First-principles data

Within r2SCAN+rVV10, wurtzite GaN co-doped with Li (4.17% of cation sites) and Si (8.33% of cation sites) (zero stress, one Ga42Si4Li2N48 SQS supercell, best unconstrained minimum-energy path found for switching 48 f.u.) (remark: not checked against measurements) is found to have an energy barrier to polarisation reversal, ΔE_b of 111.1 meV per formula unit. B_Si-Ga_Si in 4H-SiC (P63mc) (4H polytype, charge -1, C1 symmetry, local vibrational mode: the 3rd highest of 3, in a phonon gap) was studied in HSE06 at r2SCAN's lattice (remark: its lab check passed, but had no case like this), where its harmonic mode frequency ω (96-site supercell, Brillouin zone sampled at one point) equals 657 cm⁻¹. a ferroelectric Pca2_1 Hf0.5Zr0.5O2(001) film sandwiched between Mo(110) electrodes under short-circuit conditions (abrupt-interface single-domain slab with 8 cation planes, ordered cation arrangement, +2% equibiaxial strain, film lattice imposed in plane on bcc Mo, zero of polarization at cubic fluorite) was studied in PBEsol on r2SCAN+rVV10 geometries (remark: the same calculation in r2SCAN+rVV10 missed its lab check; includes any change in the interface's bonding), where its n-type SBH difference between polarization states (away from minus toward the electrode) equals -0.15 eV. Within optB86b-vdW on r2SCAN geometries, vacancy-mediated Nb diffusion in VN (P-6m2) (occupying the V lattice site, associated with a missing V atom) (remark: not checked against measurements) is found to have an impurity–vacancy binding energy (positive if attractive) of 0.61 eV. The band of the Hf-S stretch of SH bonded to Hf (mixed with the torsion of SH bonded to Hf; one mode per cell) at the reacting site after the step O-HfI3* + H2S → O-HfI2(SH)* + HI (earlier: HfI4 binds at O-H and loses I as HI) on OH-terminated α-cristobalite SiO2(101) with 4.9 single Si-OH groups per nm² (1.6 nm² supercell) was studied in rev-vdW-DF2 (remark: not checked against measurements; the product may have lower forms; less sure, as it couples to atoms that were held), where its out-of-plane IR intensity per cell equals 0.2 km/mol. An ordered monolayer of the phosphonic acid C7H9O3P (R-PO(OH)2 → RPO3H* + ½ H2, R = benzyl) on adsorbate-free Ir(111) surface (molecules packed at 5.24 per nm², 2 to a cell) was studied in rev-vdW-DF2 (remark: this kind of calculation missed its lab check; such tilts were far too large), where its average angle between the molecular tails and the surface normal equals 24 °. the reaction Si2H6* → 2 SiH3* on Si-terminated tetragonal MoSi2(112) precovered with 3.6 (Cp) per nm² (1.65 nm² cell) was studied in r2SCAN+rVV10//rev-vdW-DF2 (remark: the same calculation in rev-vdW-DF2 missed its lab check on clean surfaces' barriers; the barrier may be too high, as the path starts above the reactants' lowest state; the layer rearranges into a higher form than its reference, and a lower one may exist; the search may have missed a lower arrangement of the layer; the clean surface's cell may differ in width), where its difference in gas-referenced transition-state energy between the covered and clean surfaces (covered − clean) equals 1.10 eV. N on O's site near the interface of amorphous Al2O3 on amorphous InGa3Zn2O8 (1.2 Å into the amorphous Al2O3 from interface 1, at a site bonded to 2 Al + 1 Ga) was studied in DFT-HSE06 (remark: one site in one model; not converged with the cell's size; this method missed its lab check; includes rebonding), where its mass-weighted displacement ΔQ between charge states +1 and 0 equals 15.4 amu^½ Å.